Simulation summary

With r2SCAN+rVV10, we obtain for a neutral gold antisite on the nickel site (AuNi) in Ni4AuS8 (F-43m, no. 216) (simulation box of 26 atoms) a density of states within about 0.4 eV of the Fermi level of 0.525 states/eV per atom.

With HSE06, we obtain for IrIn3 (Cmcm, no. 63) a density of states within about 0.2 eV of the Fermi level of 0.292 states/eV per atom.